Computed values

Formula & System & Method & Remark & Result \\
\hline
dried amorphous SiO$_2$ with 1.4 × 10¹⁴ free OH/cm² and strained, exposed surface Si & reaction O-H* + Ru(tmm)(CO)3 → O-Ru(CO)3(tmm·H)* (Ru(tmm)(CO)3 = tricarbonyl(trimethylenemethane)ruthenium) at a full inhibitor layer of (dimethylamino)trimethylsilane (bound by SiMe3(NMe2) → SiC3H9* + C2H6N*; 0.7 per nm²), supercell area 1.45 nm², p$_{gas}$ = 10 Pa & transition-state theory on optB88-vdW//r2SCAN+rVV10 & not checked against measurements; one patch of a glass that a learned potential made; the product can fall back, so it assumes a further step that takes 1 s; the slab has a lower form; with estimated vibrations & log10(net TOF / s⁻¹) at 150 °C, without competing reactions -3.9; log10(net TOF / s⁻¹) at 250 °C, without competing reactions -5.1; log10(net TOF / s⁻¹) at 350 °C, without competing reactions -6.5 \\
TiN(111) ending in a complete oxygen layer at the would-be nitrogen sites, with every third O atom bonded to H & reaction O-H* + CoCp(CO)2 → O-Co(CO)2* + CpH (CoCp(CO)2 = dicarbonyl(cyclopentadienyl)cobalt), supercell area 0.93 nm², p$_{gas}$ = 10 Pa & transition-state theory on rev-vdW-DF2//r2SCAN+rVV10 & this method missed its lab check on sticking probabilities; a structure isn't fully relaxed; an approximate top, which may be no true saddle; its electronic state is in doubt; the path was followed in a higher electronic state & log10(net TOF / s⁻¹) at 150 °C, without competing reactions -7.0; log10(net TOF / s⁻¹) at 250 °C, without competing reactions -4.6; log10(net TOF / s⁻¹) at 350 °C, without competing reactions -3.1; log10(net TOF / s⁻¹) at 450 °C, without competing reactions -2.0 \\
non-crystalline HfO$_2$ with 6.7 surface OH groups per square nanometer & reaction Hf(NEtMe)4 → HfC12H32N4(H)* (in which the surface's O-H bond parts, with what it took from the surface in brackets; Hf(NEtMe)4 = tetrakis(ethylmethylamido)hafnium) at a full inhibitor layer of aniline (bound by aniline + OH* → C6H6N* + H2O; 4.2 per nm²), less one molecule per cell,, supercell area 1.19 nm², p$_{gas}$ = 10 Pa & transition-state theory on optB88-vdW//r2SCAN+rVV10 & not checked against measurements; crowded by its periodic images; one patch of a glass that a learned potential made; the product can fall back, so it assumes a further step that takes 1 s; with estimated vibrations & log10(net TOF / s⁻¹) at 150 °C, without competing reactions -1.6; log10(net TOF / s⁻¹) at 250 °C, without competing reactions -4.8; log10(net TOF / s⁻¹) at 350 °C, without competing reactions -7.0 \\
bare Cu(111) slab & reaction [C4H9S]* + Co(CO)3(NO) → [C4H9S]Co(CO)2(NO)* + CO at a full inhibitor layer of butanethiol (bound by BuSH → C4H9S* + ½ H2; 6.1 per nm²), less one molecule per cell,, supercell area 1.48 nm², p$_{gas}$ = 10 Pa & transition-state theory on optB88-vdW//r2SCAN+rVV10 & not checked against measurements; the top may be a constrained point on the way into the layer; with estimated vibrations & log10(net TOF / s⁻¹) at 150 °C, without competing reactions -11.9; log10(net TOF / s⁻¹) at 250 °C, without competing reactions -9.7; log10(net TOF / s⁻¹) at 350 °C, without competing reactions -8.1 \\
Si(100)-(2×1), with one OH and one H on each dimer, and every OH on the same side of the row & reaction O-[C3H9Si]* + HfCl4 → O-HfCl3* + [C3H9Si]Cl at a full inhibitor layer of (dimethylamino)trimethylsilane (bound by SiMe3(NMe2) + H* → SiC3H9* + C2H7N; 3.4 per nm²), 1.18 nm² cell, gas at 10 Pa & transition-state theory on optB88-vdW//r2SCAN+rVV10 & not checked against measurements; from a constrained structure, not a true saddle; the final products' energy is unknown; with estimated vibrations & log10(net TOF / s⁻¹) at 150 °C, without competing reactions -37.8; log10(net TOF / s⁻¹) at 250 °C, without competing reactions -30.8; log10(net TOF / s⁻¹) at 350 °C, without competing reactions -26.1 \\
hydroxylated monoclinic ZrO$_2$ (-111) surface with a bridging OH density of 4.5 nm⁻² & reaction Zr(NMe2)4 → Zr(NMe2)3* + NMe2* (Zr(NMe2)4 = tetrakis(dimethylamido)zirconium) at a full inhibitor layer of aniline (bound by aniline + OH* → C6H6N* + H2O; 2.3 per nm²), less one molecule per cell,, supercell area 1.33 nm², p$_{gas}$ = 10 Pa & transition-state theory on rev-vdW-DF2//r2SCAN+rVV10 & not checked against measurements; other bonds change too; the product can fall back, so it assumes a further step that takes 1 s; with estimated vibrations & log10(net TOF / s⁻¹) at 150 °C, without competing reactions 3.6; log10(net TOF / s⁻¹) at 250 °C, without competing reactions -1.1; log10(net TOF / s⁻¹) at 350 °C, without competing reactions -4.3 \\
bare Ru(0001) & reaction [C8H17S]* + Hf(NMe2)4 → NMe2* + [C8H17S]Hf(NMe2)3 (Hf(NMe2)4 = tetrakis(dimethylamido)hafnium) at a full inhibitor layer of 1-octanethiol (bound by OctSH → C8H17S* + ½ H2; 5.7 per nm²), less one molecule per cell,, 1.57 nm² cell, gas at 10 Pa & transition-state theory on rev-vdW-DF2//r2SCAN+rVV10 & not checked against measurements; from a constrained structure, not a true saddle; the final products' energy is unknown; the reference layer relaxed to a lower form; with estimated vibrations & log10(net TOF / s⁻¹) at 150 °C, without competing reactions -59.0; log10(net TOF / s⁻¹) at 250 °C, without competing reactions -49.0; log10(net TOF / s⁻¹) at 350 °C, without competing reactions -42.2 \\
bare W(110) slab & reaction SiH3(NiPr2) → SiH2(NiPr2)* + H* (SiH3(NiPr2) = (diisopropylamino)silane) at a full inhibitor layer of aniline (bound by aniline → C6H6N* + ½ H2; 2.7 per nm²), supercell area 1.48 nm², p$_{gas}$ = 10 Pa & transition-state theory on rev-vdW-DF2//r2SCAN+rVV10 & not checked against measurements; a higher saddle may lie on the way; an unconfirmed saddle; assumes that the H is carried off; with estimated vibrations & log10(net TOF / s⁻¹) at 150 °C, without competing reactions 4.3; log10(net TOF / s⁻¹) at 250 °C, without competing reactions 4.3; log10(net TOF / s⁻¹) at 350 °C, without competing reactions 4.3 \\
disordered RuO2 layer on Ru(0001), with 3.8 OH per nm² (a model of ruthenium's native oxide) & reaction Ru(chd)(CO)3 → C9H7O3Ru* + H* (by C-H scission; Ru(chd)(CO)3 = tricarbonyl(1,3-cyclohexadiene)ruthenium), 1.57 nm² cell, gas at 10 Pa & transition-state theory on rev-vdW-DF2//r2SCAN+rVV10 & this method missed its lab check on sticking probabilities; a by-product's leaving isn't counted; a lower, reacted state exists; its electronic state is in doubt; one patch of a glass that a learned potential made; the product can fall back, so it assumes a further step that takes 1 s; with estimated vibrations & log10(net TOF / s⁻¹) at 150 °C, without competing reactions -5.8; log10(net TOF / s⁻¹) at 250 °C, without competing reactions -5.5; log10(net TOF / s⁻¹) at 350 °C, without competing reactions -7.0; log10(net TOF / s⁻¹) at 450 °C, without competing reactions -8.2 \\
bare Co(0001) & reaction Ru(tmm)(CO)3 → Ru(tmm)(CO)2* + CO* (Ru(tmm)(CO)3 = tricarbonyl(trimethylenemethane)ruthenium) at a full inhibitor layer of trimethoxy(propyl)silane (bound by Si(nPr)(OMe)3 → SiC6H15O3* + ½ H2; 1.4 per nm²), 1.47 nm² cell, gas at 10 Pa & transition-state theory on optB88-vdW//r2SCAN+rVV10 & not checked against measurements; from a constrained structure, not a true saddle; the inhibitors move aside, over an unknown barrier; the product can fall back, so it assumes a further step that takes 1 s; with estimated vibrations & log10(net TOF / s⁻¹) at 350 °C, without competing reactions 3.5 \\
non-crystalline Si$_3$N$_4$ with 4.3 surface NH$_2$ and 4.3 surface NH per square nanometer & reaction N-H* + Ru(EtCp)(NC4H4) → N-Ru(EtCp)* + pyrrole (Ru(EtCp)(NC4H4) = (ethylcyclopentadienyl)(pyrrolyl)ruthenium), supercell area 1.16 nm², p$_{gas}$ = 10 Pa & transition-state theory on optB88-vdW//r2SCAN+rVV10 & r2SCAN+rVV10 missed its lab check on sticking probabilities; an upper limit; its edge-sharing tetrahedra may be unusually reactive; one patch of a glass that a learned potential made; the slab has a lower form & log10(net TOF / s⁻¹) at 150 °C, without competing reactions -2.4; log10(net TOF / s⁻¹) at 250 °C, without competing reactions -2.2; log10(net TOF / s⁻¹) at 350 °C, without competing reactions -2.1; log10(net TOF / s⁻¹) at 450 °C, without competing reactions -2.1 \\
model native oxide of Mo: a-MoO$_3$, 4.1 OH nm⁻² & reaction Ru(EtCp)2 → C14H17Ru* + H* (by C-H scission; Ru(EtCp)2 = bis(ethylcyclopentadienyl)ruthenium) at a full inhibitor layer of bis(dimethylamino)dimethylsilane (bound by SiMe2(NMe2)2 + H* → SiC4H12N* + C2H7N; 2.0 per nm²), less one molecule per cell,, supercell area 1.46 nm², p$_{gas}$ = 10 Pa & transition-state theory on r2SCAN+rVV10 & not checked against measurements; from a constrained structure, not a true saddle; one patch of a glass that a learned potential made; the adsorbed precursor is ionized, so this holds only at about one per cell; the product can fall back, so it assumes a further step that takes 1 s; with estimated vibrations & log10(net TOF / s⁻¹) at 150 °C, without competing reactions -5.9; log10(net TOF / s⁻¹) at 250 °C, without competing reactions -7.4; log10(net TOF / s⁻¹) at 350 °C, without competing reactions -8.4 \\